PBEsol predicts that Sr2LaLuF10 (#5) has a ΔH_f of -4.0 eV atom⁻¹. PBEsol predicts that TaV2W2Si10 (#139) has a density of states N(E) averaged over approximately E_F ± 0.4 eV of 0.286 states/eV per atom. vdW-DF3-opt1 gives an ultrathin sheet of Sn4GeS5Se5 (#8) (1 layer) (remark: doubtful: it includes the strain energy of another functional's geometry) a ΔH_f of -0.3 eV atom⁻¹. HSE06 predicts that Hf replacing Y (Hf_Y) in YRh2GaSi (#129) (1 in 8) has a density of states N(E) averaged over approximately E_F ± 0.4 eV of 0.327 states/eV per atom. HSE06 predicts that Hf replacing Nb (Hf_Nb) (site 5 of 7) in Nb13Pd3 (#38) (1 in 26) has a substitution energy of 0.1 eV. MS1 predicts that a sheet of TiCl2 (Fmm2) (4 layers) has an electron affinity (EA) of 3.2 eV. MACE-MPA-0 (machine-learned potential) gives Sn replacing Sb (Sn_Sb) in Al4As3Sb (#38) (1 in 4) a substitution energy of 0.8 eV. v2-sregTM gives a (110) surface slab of Hf2ZnIn (about 8 Å thick, with Al for the outermost In) a density of states N(E) averaged over approximately E_F ± 0.2 eV of 0.912 states/eV per atom. PBEsol gives Bi replacing Sb (Bi_Sb) in Al5AsSb4 (#82) (1 in 16) a substitution energy of 0.5 eV. r2SCAN gives CoCu2 (#187) a magnetic moment per atom of 0.6 μB per atom. r2SCAN gives HfZr3Al2 (P-3m1) an average volume per atom of 20 A^3/atom. HSE06 predicts that a neutral vacant Ti site (Va_Ti) (site 3 of 4) in Hf2Ti6C5 (#8) (26-atom cell) has a density of states N(E) averaged over approximately E_F ± 0.4 eV of 0.392 states/eV per atom. r²SCAN+D3(BJ) predicts that an ultrathin sheet of Nb7S12 (#12) (2 layers) has a cleaving energy of 0.5 J m-2. HSE06 predicts that the (101) facet of TaNb2W3 (#123) (12.2 Å film) has a WF of 3.7 eV. PBEsol gives the (001) surface of U2RuC2 (I4/mmm) (18.5 Å film) a WF of 3.2 eV. MS0 predicts that the (010) facet of In2PSb (#11) (11.0 Å film) has a WF of 4.2 eV. r2SCAN predicts that the (010) facet of Y2IrSi (#38) (8.3 Å film) has a surface energy γ of 1.4 J m-2. HISS gives Sn replacing As (Sn_As) in Sr2Ni2As2N (#12) (1 in 8) a density of states N(E) averaged over approximately E_F ± 0.4 eV of 0.370 states/eV per atom. PBEsol predicts that FeCoRu2Ga4 (I4mm) has a magnetic moment per atom of 0.1 μB per atom. PBEsol+DMFT gives a neutral Li interstitial (Li_i) in Ba4NiO6 (#167) (44-atom cell) a largest lasting magnetic moment of any d shell in the paramagnetic regime of 1.011 μB and a largest unscreened (instantaneous) d-shell local moment of 1.362 μB. r2SCAN gives Y4Ru2Ag (#166) a ΔH_f of -0.3 eV atom⁻¹. HISS gives the (001) facet of Ca3Cu4Ga4 (#217) (11.1 Å film) a theoretical E_gap of 0.0 eV. HSE06 predicts that Ti substituting for Ta in MgTaNi2 (P4/mmm) (1 in 8) has a density of states N(E) averaged over approximately E_F ± 0.4 eV of 0.365 states/eV per atom. WC predicts that Se replacing S (Se_S) in Sc2InS4 (#141) (1 in 16) has a density of states N(E) averaged over approximately E_F ± 0.4 eV of 0.377 states/eV per atom.